Computed values

Formula & Space group & System & Functional & Remark & Result \\
\hline
the gas-phase silylation Ru(C2H5)Cp(CO)2 + Si2H6 → Ru(SiH3)Cp(CO)2 + SiH3CH2CH3 & - & - & PBE0-D3(BJ)//ωB97X-D3(BJ) & not checked against measurements & reaction enthalpy at 298 K -116.8 kJ/mol \\
aqueous species NbO(C$_2$O$_4$)(OH)$_2$(H$_2$O)⁻ & - & distorted octahedral, singlet, ligand bound by 2 carboxyl O; ligand, in any protonation state: oxalate & B3LYP-D4/C-PCM with no outer waters & - & shortest bond length from Nb to the ligand's carboxyl O 2.137 Å; longest bond length from Nb to the ligand's carboxyl O 2.145 Å; bond length from Nb to oxo 1.732 Å; bond length from Nb to hydroxide 1.947 Å; bond length from Nb to water 2.460 Å \\
the aqueous cleavage of the Si-C bond of Si(OH)3-CH2SiH3 (a cluster model of SiC or SiCO) by HF2⁻ & - & 2 further explicit waters, etchant at 1 mol/L, associative path & B3LYP-D4/C-PCM & this method missed its lab check & Gibbs energy rise at 25 °C (between the two points that set ωB97M-V's barrier) 165.4 kJ/mol \\
SiN* + * → N* + Si* on Mo(321), with * a surface site & - & - & RPBE//rev-vdW-DF2 & not checked against measurements & reaction energy (each species adsorbed separately) -0.59 eV \\
monoclinic molybdenum(V) fluoride & C2/m & - & optB88-vdW//rev-vdW-DF2 & not checked against measurements; has imaginary modes; open d shells are described poorly without a U & harmonic free energy of formation at 200 °C (from solid Mo and F2 gas at 1 bar) -2.296 eV/atom; harmonic free energy of formation at 300 °C (from solid Mo and F2 gas at 1 bar) -2.235 eV/atom; harmonic free energy of formation at 400 °C (from solid Mo and F2 gas at 1 bar) -2.175 eV/atom \\
bare Cu(111) slab & - & reaction TaCl5 → TaCl4* + Cl* at a full inhibitor layer of aniline (bound by aniline → C6H6N* + ½ H2; 5.4 per nm²), less one molecule per cell,, 1.48 nm² cell, gas at 10 Pa & transition-state theory on r2SCAN+rVV10 & not checked against measurements; from a constrained structure, not a true saddle; the product can fall back, so it assumes a further step that takes 1 s; the top may be a constrained point on the way into the layer; with estimated vibrations & log10 of the net rate per site in s⁻¹, ignoring competing reactions (250 °C) -25.4; log10 of the net rate per site in s⁻¹, ignoring competing reactions (400 °C) -22.6; log10 of the net rate per site in s⁻¹, ignoring competing reactions (550 °C) -20.8 \\
Ca-doped polar orthorhombic ZrO$_2$ (Pca2₁) with Ca on 6.25% of cation sites and charge-compensating vacancies on 3.12% of O sites & - & stress-free, one quasi-random Zr30Ca2O62 cell & r2SCAN & not checked against measurements; the polar phase is strongly distorted & mean optical permittivity 4.90 \\
aqueous Ge-Si scission with HF as the etching species (Ge(SiH$_3$)$_2$(OH)-SiH$_3$ cluster for SiGe) & - & 3 further explicit waters, etchant at 1 mol/L, direct path with no adduct & ωB97M-V/SMD//B3LYP-D4 & this method missed its lab check & Gibbs energy of the reactant complex relative to the separated reactants (25 °C) 18.2 kJ/mol; Gibbs energy of the transition state relative to the separated reactants (Ge-F forms, Ge-Si breaks and 2 H transfers, 25 °C) 157.8 kJ/mol; Gibbs energy of the product complex relative to the separated reactants (25 °C) -8.8 kJ/mol \\
alpha-germanium(II) telluride & R3m & B interstitial defect & HSE06 & this charge state isn't settled & distance from the B atom to its nearest neighbour, Ge (charge +3) 2.06 Å; distance from the B atom to its nearest neighbour, Te (charge 0) 2.12 Å; distance from the B atom to its nearest neighbour, Ge (charge -2) 2.10 Å; distance from the B atom to its nearest neighbour, Ge (charge -3) 2.07 Å \\
N dangling bond (backed by two Si) near the interface of Si$_3$N$_4$ on the polar faces of GaN & - & 2.7 Å into the amorphous Si3N4 from interface 1, the Ga face, (0001), of GaN against Si3N4, total charge 0, reaction: N• + H2 → N-H + H & HISS & one path at one site in one model; the bonds that change differ from those named; the released atom ends up bonded, not free; not checked against measurements & forward barrier 0.68 eV; reverse barrier 2.27 eV; reaction energy (final less initial state) -1.60 eV \\
Mo((CH3)3CN)(N(CH3)2) adsorbed on Si-terminated Mo3Si(110) & - & - & RPBE//rev-vdW-DF2 & the same calculation in rev-vdW-DF2 missed its lab check & formation energy (against Mo(s), CH4(g), NH3(g) and H2(g)) 5.93 eV \\
amorphous ternary oxide containing indium and gallium in a mole ratio of 1 to 2 & - & Ga atom (bonded to 4 O; to 5 O without the defect; 2.17 Å from the defect) at an O vacancy holding two H (charge +2; as one H on metal and a hydroxyl; the missing O was bonded to 4 Ga; nearest metals Ga at 1.8 Å, Ga at 2.0 Å, Ga at 2.2 Å, Ga at 2.2 Å and Ga at 3.3 Å) & HSE06 on r2SCAN geometries & such values missed their lab check; a learned potential made the glass & quadrupole coupling C_Q of ⁷¹Ga 16.1 MHz \\
Sn substituting for Al at the Σ5 (310)[001] symmetric tilt grain boundary in RuAl with the CsCl structure & - & one solute atom per 0.84 nm² & PBEsol & not checked against measurements & segregation energy from a substitutional site in bulk RuAl (negative if bound) (most stable site) -0.14 eV \\
SnO$_2$ (P42/mnm) doped on the Sn site at an atomic ratio Mo/(Mo + Sn) = 3.12% (8.6×10²⁰ cm⁻³) & - & periodic array of neutral dopants, at the undoped r2SCAN lattice, site symmetry mmm & r2SCAN & not checked against measurements & mean nearest-neighbor distance of Mo 2.031 Å; shortest nearest-neighbor distance of Mo 2.005 Å; longest nearest-neighbor distance of Mo 2.044 Å; displacement of Mo from the lattice site 0.00 Å; magnetic moment per dopant 1.93 μB; mean nearest-neighbor distance of the replaced atom in the undoped host 2.064 Å \\
elementary step TiI4* + * → TiI3* + I* on Al3Ti(110) with Al termination & - & - & RPBE//rev-vdW-DF2 & - & activation barrier from the adsorbed reactant 0.05 eV; energy of the transition state relative to the gas-phase reactant -1.00 eV \\
Hf-substituted perovskite CaTiO$_3$ (6 Hf on Ti sites per 8 formula units) & - & one quasi-random cell, stress-free, space group P1, pseudocubic axes a ≤ b ≤ c, single domain at 0 K and fixed strain & PBEsol & the same calculation in r2SCAN+rVV10 missed its lab check; the cell is polar, so this may be a frozen ferroelectric's response; r2SCAN+rVV10 overestimates undoped CaTiO3's permittivity & mean static permittivity 40.4; static permittivity along a 57.1; static permittivity along b 37.5; static permittivity along c 26.6 \\
cubic nickel monoaluminide & Pm-3m & interstitial F (F$_{i}$) diffusion & RPBE on rescaled r2SCAN geometries & not checked against measurements & migration barrier for diffusion in three dimensions (without zero-point energy) 0.29 eV; migration barrier for diffusion in three dimensions (with zero-point energy from r2SCAN) 0.28 eV \\
cubic rhodium aluminide & Pm-3m & Cl interstitial defect, most stable site, Cl next to 2 Al and 4 Rh, Cl taken from HCl with release of H2 & PBEsol on rescaled r2SCAN geometries & not checked against measurements; the small cell strains the interstitial, raising its energy & solution energy (without zero-point energy) 7.62 eV; solution energy (with zero-point energy from r2SCAN) 7.64 eV \\
decomposition of adsorbed BC to B and C adatoms on the Ru(10-15) facet & - & - & rev-vdW-DF2 & this method missed its lab check & activation barrier from the adsorbed reactant 1.08 eV \\
Cd single atom + V_S(top) in free-standing 1H-TaS$_2$ monolayer & - & - & RPBE on rev-vdW-DF2 geometries & the same calculation in r2SCAN+rVV10 missed its lab check & binding energy (at its deepest site, against the free atom, positive if bound) 0.46 eV; energy relative to the free atom (at the transition state for passing through) 3.64 eV; energy relative to an adatom on the pristine sheet (at its deepest site) -0.45 eV; energy relative to an adatom on the pristine sheet (at the transition state for passing through) 3.65 eV \\
Si(001)-(2×1):H surface with SB steps of the rebonded type, bare only at the reaction site & - & reaction H2S(g) → SH* + H* (dissociative adsorption) at two neighbouring rebonded atoms at a step's foot (bare Si and bare Si), 4.73 nm² cell & transition-state theory on RPBE//r2SCAN+rVV10 & r2SCAN+rVV10 missed its lab check on barriers; a lower path may exist; the saddle may be that of another motion & log10 of the rate of crossing the barrier in s⁻¹ (from the gas at 1 Torr, per free site, 1000 °C) 3.8 \\
a free-standing (011) film of 8 cation layers cut from polar orthorhombic (Pca21) HfO2 & - & polar axis c, with 1 × (NH2⁻ added on the positive face and H⁺ added on the negative face) per 37 Å² cell & LDA on r2SCAN+rVV10 geometries & not checked against measurements & surface energy (mean of both faces, relative to the crystal and free NH3 at 0 K) 1.44 J/m²; energy relative to the bulk monoclinic (P21/c) phase and free NH3 at 0 K 465.9 meV per cation; energy of the crystal that it was cut from relative to the bulk monoclinic (P21/c) phase 48.6 meV per cation \\
intermediate of the gas-phase ligand exchange Mo(CH2CHCH2)Cp(CO)2 + AlH3 → MoHCp(CO)2 + AlH2(CH2CHCH2) & - & singlet, with both the old and the new bonds & ωB97X-D3(BJ) & - & entropy at 298 K and 1 bar relative to the separated reactants -150.2 J/(mol K); Mo-Al distance (additional bond between the two reactants) 2.76 Å; Mo-Al Mayer bond order (additional bond between the two reactants) 0.47; total Hirshfeld charge on the first reactant's atoms 0.21 e \\
the gas-phase dissociation ZnFCl⁻ → ZnF + Cl⁻ & - & - & ωB97M-V//ωB97X-D3(BJ) & not checked against measurements & dissociation energy at 0 K 1.81 eV \\